Formula  Symmetry  Functional  Average Drude plasma frequency calculated with r2SCAN [eV]
CuS₂  R3m, No. 160  r2SCAN, from the Fermi surface  3.98
CaInTe₂  P3̄m1, No. 164  r2SCAN, from the Fermi surface  2.05
CdTaS₂  P6₃/mmc, No. 194  r2SCAN, from the Fermi surface  3.99
Ca₄Zn₂Te₃  P3̄m1, No. 164  r2SCAN, from the Fermi surface  2.23